First-principles data

## ordered Sn₁.₅Ge₀.₅C (space group P6₃mc, No. 186)
rev-vdW-DF2 results
calculated density: 6.232 g/cm³
average nearest-neighbor distance ⟨dNN⟩: 2.281 Å
a: 3.797 Å
c-axis lattice parameter: 19.33 Å
mean first-shell distance ⟨R⟩ for the Sn site: 2.270 Å